Simulation summary

We ran r²SCAN on a free-standing 3.01 nm thick (111) film of TiAl in P4/mmm (indices of the four-atom cell, 13 atomic layers, 300 K, current along [1-10]) (remark: not checked against measurements; magnetic here, unlike the bulk, perhaps spuriously; functionals differ widely on its moments) and found that its ballistic Landauer conductance per unit width at μ − E_F = -0.2 eV is 21.1 G₀/nm, its ballistic Landauer conductance per unit width at μ − E_F = -0.1 eV is 21.7 G₀/nm, its ballistic Landauer conductance per unit width at μ − E_F = +0.1 eV is 19.4 G₀/nm and its ballistic Landauer conductance per unit width at μ − E_F = +0.2 eV is 19.2 G₀/nm.
When CdTe (F-43m) with P replacing 3.12% of the Te atoms (4.5×10²⁰ cm⁻³) (periodic dopant array, charge state q = 0, cell fixed to the undoped r2SCAN+rVV10 lattice, no SOC) is calculated with r²SCAN (remark: not checked against measurements), the Fermi level position below the valence band maximum is 0.120 eV and the depth of E_F below the CB edge is 1.298 eV.
When interstitial O near the interface of amorphous HfO2 on monolayer WS2 (0.1 Å into the monolayer WS2 from interface 1, bonded to 1 S at charge 0, bonded to 1 H + 1 Hf at charge -2, Fermi level at the VBM of monolayer WS2, against O2 molecules) is calculated with HISS (remark: one site in one model; not checked against measurements), the E^f (q = 0) is -0.52 eV and the E^f (q = -1) is 1.49 eV.
When an ordered monolayer of the amine C10H6F17N (R-NH2 → RNH2*, R = 1H,1H,2H,2H-perfluorodecyl) on adsorbate-free Ta(110) surface (3.72 molecules per square nanometre, with 2 in the computational cell) is calculated with BEEF-vdW on rev-vdW-DF2 geometries (remark: this kind of calculation missed its lab check; such changes were mostly too negative), the work function shift ΔΦ on coating is -1.18 eV.
When a B atom (bonded to 3 C, and to Si and Ni of the surface) of intact adsorbed BMe3 on clean (010)-oriented NiSi surface (Pnma convention, b shorter than a and c) (surface concentration Γ = 0.89 nm⁻²) is calculated with PBEsol ΔSCF on r²SCAN+rVV10 geometries (remark: not checked against measurements; the thin slab distorts; the surface is metastable, as it has a lower form), the core-level B 1s binding-energy shift (relative to B bonded to 3 C in gaseous BMe3, after adding the adsorbate-free surface's work function) is -1.92 eV.
When an ordered monolayer of the amine C8H19N (R-NH2 → RNH2*, R = octyl) on bare WC(0001), ending in W (3.9 molecules per square nanometre, with 2 in the computational cell) is calculated with rev-vdW-DF2 (remark: this kind of calculation missed its lab check; such changes were mostly too negative), the work function shift ΔΦ on coating is -2.54 eV.
When a 6-atom bismuth nucleus on the surface of monolayer MoTe₂ (putative global minimum, unreacted with the surface) is calculated with r²SCAN+rVV10 (remark: this method missed its lab check), the energy per atom to break the cluster up completely into isolated adatoms on the surface is 1.74 eV, the E_(N−1) + E_1 − E_N (adsorbed clusters and isolated adatom) is 2.12 eV, the per-atom atomisation energy of the adsorbed cluster into gas-phase atoms, leaving the clean slab is 2.11 eV, the reaction energy for dissociation into adsorbed fragments of 4 and 2 atoms is 1.44 eV and the reaction energy for dissociation into adsorbed fragments of 3 and 3 atoms is 2.29 eV.
We ran HSE06 on r²SCAN geometries on a Zn atom (bonded to 4 O; 3.60 Å from the defect) at an O vacancy holding one H (charge -1; as H on metal; the missing O was bonded to 1 In, 1 Ga and 1 Zn; nearest metals Ga at 1.5 Å, In at 1.8 Å, Zn at 2.3 Å, In at 3.4 Å and Ga at 3.6 Å) in amorphous indium gallium zinc oxide with an atomic ratio of In:Ga:Zn = 1:4:1 (remark: such values missed their lab check; a learned potential made the glass; metals trap two of the electrons, and in HSE06 such forms are almost never as stable as charge +1) and found that its ⁶⁷Zn quadrupolar coupling constant C_Q is -27.5 MHz.
We ran HISS on the V_N defect in h-boron nitride in P6₃/mmc, hexagonal (total magnetization (μB): 1 for q = 0, 0 for q = -1) (remark: such values missed their lab check) and found that its reorganization energy in charge state 0, from the optimized geometry of charge state -1 is 0.93 eV, its S (q = 0, from the q = -1 geometry) is 20, its effective phonon energy ħΩ in charge state 0, along the 0/-1 configuration coordinate is 41 meV, its reorganization energy in charge state -1, from the optimized geometry of charge state 0 is 0.73 eV, its S (q = -1, from the q = 0 geometry) is 16 and its effective phonon energy ħΩ in charge state -1, along the 0/-1 configuration coordinate is 38 meV.
We ran ωB97M-V//ωB97X-D3(BJ) on the reactant complex of the gas-phase oxidative addition Rh(EtCp)(CO) + PH3 → RhH(EtCp)(PH2)(CO) (2S+1 = 1) (remark: not checked against measurements) and found that its relative enthalpy ΔH at 298 K (isolated reactants taken as zero) is -184.8 kJ mol⁻¹.
When the Ta_Al defect in α-aluminum oxide in R-3c, rhombohedral (charge 0, spin 1, about C3 symmetry, nucleus: Al with 6 O at 1.84 to 2.00 Å, 3.5 Å from the atom with the most spin, mean of 3 alike) is calculated with HSE (remark: the isotropic part lacks core polarization), the principal ²⁷Al hyperfine coupling of smallest magnitude is 8.82 MHz, the intermediate-magnitude principal value of the ²⁷Al hyperfine tensor is 8.89 MHz and the largest-magnitude principal value of the ²⁷Al hyperfine tensor is 11.2 MHz.
When the reaction [Ge(C₂H₄NO₂)(OH)₄]⁻ + C₂H₅NO₂ ⇌ [Ge(C₂H₄NO₂)₂(OH)₃]⁻ + H₂O in aqueous solution (ligand, in any protonation state: glycinate) is calculated with PBE0-D3(BJ)/SMD//B3LYP-D4 with 12 explicit outer waters (remark: not checked against measurements, and ωB97M-V/SMD's mean absolute error on binding constants is 2.5 log units), the log K value for the reaction at 25 °C is -3.1.
When Si₃H₈(ads) → SiH₃SiH₂SiH₂(ads) + H(ads) on Mo₃Si(110) (Si termination, Br precoverage 7.4 nm⁻²) (1.35 nm² surface supercell) is calculated with harmonic transition-state theory on rev-vdW-DF2 (remark: this method missed its lab check on clean surfaces' barriers; it may split as it lands; the layer rearranges into a higher form than its reference, and a lower one may exist; only an estimate, as no saddle converged), the log10 of the forward rate constant in s⁻¹ at 200 °C is 0.1, the log10 of the forward rate constant in s⁻¹ at 300 °C is 1.9 and the log10 of the forward rate constant in s⁻¹ at 400 °C is 3.2.
When a 3-atom Pd cluster on TiN(111) capped by 1 ML O occupying the N sites of the following layer (unreacted adsorbed state) is calculated with r²SCAN+rVV10 (remark: this method missed its lab check; an idealized termination), the E(heaped or upright) − E(flat-lying) is 0.35 eV.
We ran PBE0-D3(BJ)//ωB97X-D3(BJ) on the gas-phase dissociation Fe(acac)3 → Fe(acac)2 + acac (acac: acetylacetonato) (remark: not checked against measurements) and found that its bond strength (BDE, 0 K) is 2.08 eV.
We ran r²SCAN on Cl on Se's site next to interstitial H in 2H-WSe2 in P63/mmc (2H polytype, at the measured lattice, charge 0, Cs symmetry, atom: the defect's H, with 1 W and 1 Cl as neighbours) and found that its ω_E (stiffest axis, all other atoms clamped) is 2363 1/cm, its Einstein wavenumber along the intermediate principal axis (all other atoms fixed) is 773 1/cm and its Einstein wavenumber along the softest principal axis (all other atoms fixed) is 646 1/cm.